DFT results

Crystal & Case & Functional & Remark & Result \\
\hline
SiBr$_{2}$I$_{2}$* → SiBr$_{2}$I* + I* on Si-terminated TiSi(210) (b < c < a) & - & RPBE//rev-vdW-DF2 & an adsorbate has partly split; it probably has a faster way to split; no saddle, as the path falls straight to the products; further bonds break past the saddle & energy barrier of the proposed pathway from the adsorbed reactant 0.07 eV \\
reaction Al(N(CH3)2)2(Me-amd)* → Al(N(CH3)2)(Me-amd)* + N(CH3)2* on Al-terminated NiAl(100) & Me-amd: N,N'-dimethylacetamidinate & RPBE//rev-vdW-DF2 & the barrier may be far too high, as the path may not begin at the reactant's lowest pose; no saddle, as the path falls straight to the products & energy barrier of the proposed pathway from the adsorbed reactant 0.73 eV; E$_{a}$,app along the proposed path (gas-phase reactant as reference) -0.82 eV \\
reaction Ti(N(CH3)2)4* → Ti(N(CH3)2)3* + N(CH3)2* on Si/Ti-terminated C54-TiSi2(131) (axes a < b < c) & - & rev-vdW-DF2 & this method missed its lab check; no saddle, as the path falls straight to the products & energy barrier of the proposed pathway from the adsorbed reactant 0.12 eV; E$_{a}$,app along the proposed path (gas-phase reactant as reference) -2.72 eV \\
Si$_{2}$H$_{6}$(ads) → SiH$_{3}$SiH$_{2}$(ads) + H(ads) on Si-terminated TaSi$_{2}$(10$\bar{1}$2), CH$_{3}$O-precovered at 7.9 nm⁻² & lateral cell area: 1.53 nm² & RPBE//rev-vdW-DF2 & the surface itself rearranges; the layer rearranges into a lower form than its reference; an adsorbed state may be short-lived; it may split as it lands; the layer has a lower arrangement that the search missed; counts from the reactant's rearranged layer; the top may be too high, as its layer is in a higher form than the reactant's; the search may have missed a lower arrangement of the layer; may include a further rebuilding of the surface; the barrier may be far too high, as the top wasn't joined to the reactant; no saddle, as the path falls straight to the products; the reactant is unbound in this method, so this means little & energy barrier of the proposed pathway from the adsorbed reactant 1.14 eV \\
the reaction Ru(CO)2* → Ru(CO)* + CO* on Ru/Si-terminated CsCl-type RuSi(110) precovered with 8.2 SiCl per nm² & 0.97 nm² cell & optB88-vdW//rev-vdW-DF2 & the same calculation in rev-vdW-DF2 missed its lab check on clean surfaces' barriers; the surface itself rearranges; the layer rearranges into a higher form than its reference, and a lower one may exist; the layer has a lower arrangement that the search missed; the barrier may be too high, as the path starts above the reactants' lowest state; the search may have missed a lower arrangement of the layer; the layer is metastable; no saddle was found on the path & energy barrier of the proposed pathway from the adsorbed reactant 1.04 eV \\
reaction Co(iPr-dad)* → Co* + iPr-dad* on Co/Si-terminated CoSi2(110) & iPr-dad: 1,4-diisopropyl-1,4-diazabutadiene & optB88-vdW//rev-vdW-DF2 & the same calculation in rev-vdW-DF2 missed its lab check; no saddle was found on the path & energy barrier of the proposed pathway from the adsorbed reactant 0.47 eV \\
reaction TaCp(NH)* → Ta(Cp)* + NH* on N-terminated ε-TaN(10-11) & - & r2SCAN+rVV10//rev-vdW-DF2 & the same calculation in rev-vdW-DF2 missed its lab check; no saddle was found on the path & energy barrier of the proposed pathway from the adsorbed reactant 0.52 eV \\
the reaction Al(CH3)2Cl* → Al(CH3)2* + Cl* on Al/Sc-terminated Al3Sc(111) precovered with 10.3 Sc per nm² & 1.16 nm² cell & r2SCAN+rVV10//rev-vdW-DF2 & the same calculation in rev-vdW-DF2 missed its lab check on clean surfaces' barriers; the surface itself rearranges; may include the slab's own magnetism; the program warned about an electronic state; an adsorbed state may be short-lived; it may split as it lands; no saddle was found on the path & energy barrier of the proposed pathway from the adsorbed reactant 0.24 eV \\
decomposition of SiH$_{2}$Cl$_{2}$* to SiHCl$_{2}$* + H* on Ni/Si-terminated NiSi(111) preloaded with 1.9 (Cp)/nm² & lateral cell area: 1.54 nm² & optB88-vdW//rev-vdW-DF2 & the same calculation in rev-vdW-DF2 missed its lab check on clean surfaces' barriers; an adsorbed state may be short-lived; getting through the layer probably has a higher barrier; no saddle, as the path falls straight to the products & energy barrier of the proposed pathway from the adsorbed reactant 0.09 eV \\
dissociation of adsorbed MoO$_{2}$I$_{2}$ into adsorbed MoO$_{2}$I and I on I-precovered Mo(110) (5.3 I atoms per nm²) & lateral cell area: 1.12 nm² & r2SCAN+rVV10//rev-vdW-DF2 & the same calculation in rev-vdW-DF2 missed its lab check on clean surfaces' barriers; the layer rearranges into a higher form than its reference, and a lower one may exist; no saddle, and the path may rise further & energy barrier of the proposed pathway from the adsorbed reactant 0.64 eV; E$_{a}$,app along the proposed path (gas-phase reactant as reference) -3.06 eV \\
reaction Cu(iPr-amd)* → Cu* + iPr-amd* on Al-terminated θ-CuAl2(001) precovered with 0.5 iPr-amd per nm² & 1.83 nm² cell, iPr-amd: N,N'-diisopropylacetamidinate & optB88-vdW//rev-vdW-DF2 & the same calculation in rev-vdW-DF2 missed its lab check on clean surfaces' barriers; the surface itself rearranges; the barrier may be far too high, as the top wasn't joined to the reactant; no saddle, as the path falls straight to the products & energy barrier of the proposed pathway from the adsorbed reactant 0.31 eV; E$_{a}$,app along the proposed path (gas-phase reactant as reference) -4.14 eV \\
the reaction MoOI3* → MoI3* + O* on Mo/Si-terminated tetragonal MoSi2(110) & - & rev-vdW-DF2 & this method missed its lab check; the barrier may be far too high, as the top wasn't joined to the reactant; no saddle, as the path falls straight to the products & energy barrier of the proposed pathway from the adsorbed reactant 0.84 eV \\
H$_{2}$* splitting into 2 H* on Ru(10$\bar{1}$5) precovered with 1.8 dmbd per nm² & 1.69 nm² cell, dmbd: 2,3-dimethylbutadiene & optB88-vdW//rev-vdW-DF2 & the same calculation in rev-vdW-DF2 missed its lab check on clean surfaces' barriers; an adsorbed state may be short-lived; it may split as it lands; no saddle was found on the path & energy barrier of the proposed pathway from the adsorbed reactant 0.00 eV \\
O$_{3}$* → O$_{2}$* + O* on Rh(211) already carrying 2.8 × 10¹⁴ CH$_{2}$CHCH$_{2}$/cm² & lateral cell area: 1.07 nm² & r2SCAN+rVV10//rev-vdW-DF2 & the same calculation in rev-vdW-DF2 missed its lab check on clean surfaces' barriers; an adsorbed state may be short-lived; it may split as it lands; the layer rearranges into a higher form than its reference, and a lower one may exist; no saddle, as the path falls straight to the products; the slab's lower magnetic state isn't used; the top lies below the separated reactants or products & energy barrier of the proposed pathway from the adsorbed reactant -0.04 eV \\
the reaction SiH3Cl* → SiH2Cl* + H* on Si-terminated NbSi2(10-12) precovered with 7.8 CH3O per nm² & 1.53 nm² cell & optB88-vdW//rev-vdW-DF2 & the same calculation in rev-vdW-DF2 missed its lab check on clean surfaces' barriers; the surface itself rearranges; an adsorbed state may be short-lived; it may split as it lands; the layer rearranges into a higher form than its reference, and a lower one may exist; the barrier may be far too high, as the top wasn't joined to the reactant; no saddle, as the path falls straight to the products & energy barrier of the proposed pathway from the adsorbed reactant 0.96 eV \\
reaction Al(iPr-amd)(C2H5)* → Al(iPr-amd)* + C2H5* on Al-terminated Ni2Al3(10-11) & iPr-amd: N,N'-diisopropylacetamidinate & RPBE//rev-vdW-DF2 & the barrier may be far too high, as the top wasn't joined to the reactant; no saddle, as the path falls straight to the products & energy barrier of the proposed pathway from the adsorbed reactant 0.25 eV \\